Formula	Symmetry	Theory	Result
Ga₂CrS₄	P1̄	r2SCAN+rVV10	magnetic moment per atom 0.00 μ_B/atom
BaTiGe₂O₇	C2	r²SCAN	r2SCAN gap without SOC 3.25 eV
Sr₂Hf₃O₈	C2/m	r²SCAN	elastic stiffness constant C46 -1.6 GPa
Sr₂RhPdZn	Imm2	r²SCAN	average atomic basin volume of strontium from Bader analysis 19.8 Å³; average atomic basin volume of rhodium from Bader analysis 28.2 Å³; average atomic basin volume of palladium from Bader analysis 27.5 Å³; average atomic basin volume of zinc from Bader analysis 20.7 Å³
AmPt	Cmcm	r²SCAN	R at λ = 450 nm 47 %; R at λ = 550 nm 47 %; R at λ = 633 nm 47 %; R at λ = 650 nm 47 %
CuF₃ (copper(III) fluoride)	P6₃22	r²SCAN	ΔE_f -1.64 eV/atom
Zr₂O(AsO₄)₂	Cmce	r2SCAN shifted to the HSE06 gap	index of refraction along a at a wavelength of 589 nm 1.75; real part of the refractive index for E ∥ b at 589 nm 1.91; RI at 589 nm (along c) 1.85
La₂CuFeO₆	R3̄	r²SCAN	Curie temperature 756 K; mean-field transition temperature T_MF 974 K; paramagnetic Curie temperature θ_p -439 K; energy width of the spin-wave spectrum 481 meV; spin-wave stiffness coefficient 1140 meV Å²; A_ex 12 pJ/m